DFT results

With DFT-PBEsol, we obtain for wurtzite GaN doped with 50% Sc on the cation sites ((0001) film, -2% epitaxial strain, one Ga24Sc24N48 SQS supercell) (remark: not checked against measurements) a kt² of 11.1 %. Calculations on wurtzite AlN with Li on 4.17% of the cation sites and P on 4.17% of the cation sites (stress-free, one quasi-random Al44Li2P2N48 cell) with r2SCAN+rVV10 (remark: this method missed its lab check) yield a kt² of 6.9 %. With DFT-PBEsol, we obtain for wurtzite AlN doped with 16.7% B on the cation sites ((0001) film, +3% epitaxial strain, one Al40B8N48 SQS supercell) (remark: the same calculation in r2SCAN+rVV10 missed its lab check) a kt² of 16.0 %. With DFT-HSE06, we obtain for wurtzite GaN with Ca on 6.25% of the cation sites and compensating vacancies on 2.08% of the N sites (unstressed, disorder represented by a single Ga45Ca3N47 quasirandom cell) (remark: not checked against measurements) a kt² of 3.2 %. Calculations on wurtzite-structure AlN with 6.25% cation-site occupancy by zirconium and 2.08% charge-compensating metal-site vacancies ((0001) film, -2% epitaxial strain, one Al44Zr3N48 SQS supercell) with DFT-r2SCAN (remark: the same calculation in r2SCAN+rVV10 missed its lab check) yield a kt² of 10.0 %. Calculations on wurtzite ZnO doped with 41.7% Be on the cation sites (unstressed, disorder represented by a single Zn28Be20O48 quasirandom cell) with DFT (LDA) (remark: not checked against measurements) yield a kt² of 3.4 %. Calculations on wurtzite AlN co-doped with Ca (12.5% of cation sites) and Ge (12.5% of cation sites) (unstressed, disorder represented by a single Al36Ca6Ge6N48 quasirandom cell) with DFT-PBEsol (remark: the same calculation in r2SCAN+rVV10 missed its lab check) yield a kt² of 6.8 %. Calculations on wurtzite GaN doped with 16.7% La on the cation sites ((0001) film, -1% epitaxial strain, one Ga40La8N48 SQS supercell) with DFT (LDA) (remark: not checked against measurements) yield a kt² of 2.0 %.